First-principles data

With r²SCAN, we obtain for F8HgLi2Rb3 (P-3m1) a mean Bader charge on rubidium atoms of 0.91 e, a mean Bader charge on lithium atoms of 0.90 e, a mean Bader charge on mercury atoms of 1.48 e and a mean Bader charge on fluorine atoms of -0.75 e.